| crystal | symmetry | system | theory | result |
|---|---|---|---|---|
| tetragonal YMnPd6 | P4/mmm, No. 123 | - | r2SCAN with spin–orbit coupling | MCA constant -0.28 MJ/m³; E_MAE -0.23 meV per magnetic atom |
| monoclinic MnFe2InC | C2/m, No. 12 | - | r2SCAN with spin–orbit coupling | MCA constant 0.27 MJ/m³; E_MAE 0.035 meV per magnetic atom |
| tetragonal RaFeAsO | P4/nmm, No. 129 | - | r²SCAN | size of the spin moment per iron atom with spin-orbit interaction included 2.98 μ_B; size of the spin moment per oxygen atom with spin-orbit interaction included 0.30 μ_B; net μ_spin (SOC) 0.28 μB per formula unit |
| monoclinic double perovskite Sr2CrSbO6 | C2/m, No. 12 | - | r2SCAN with spin–orbit coupling | μ_orb of Cr (spins ∥ [1 0.51 0.73]) -0.029 μ_B; μ_orb of Cr (spins ∥ [−0.32 1 −0.78]) -0.029 μ_B |
| tetragonal Co2RhPt9 | P4/mmm, No. 123 | - | r²SCAN | occupation n_3d per Co atom 7.5; EF-referenced center of mass of the occupied Co 3d partial DOS -2.84 eV; occupation n_4d per Rh atom 8.2; EF-referenced center of mass of the occupied Rh 4d partial DOS -2.75 eV; occupation n_5d per Pt atom 8.9; EF-referenced center of mass of the occupied Pt 5d partial DOS -3.62 eV |
| orthorhombic Ag3Au2Zn2 | Immm, No. 71 | gold-197 Mössbauer spectra | r²SCAN | quadrupolar splitting for Au -0.92 mm/s; Au-site Vzz -7.79 ×10²¹ V/m²; Au quadrupolar asymmetry parameter ηQ 0.86 |
| orthorhombic CaMg2Pt | Pnma, No. 62 | - | r²SCAN | width of the hyperbolic region 0.00 eV |
| orthorhombic Mg3ZnO4 | Cmmm, No. 65 | H_i | r2SCAN with HSE06 band edges | unpaired-electron count n_unp at a net charge of +1 0.00; unpaired-electron count n_unp at a net charge of 0 1; unpaired-electron count n_unp at a net charge of -1 0.00 |